First-principles data

[DFT-r2SCAN] PrYbS3 (Cmcm, no. 63): size of the spin moment μ_S per ytterbium atom with spin-orbit interaction, neglecting the 4f moments on praseodymium = 0.63 μ_B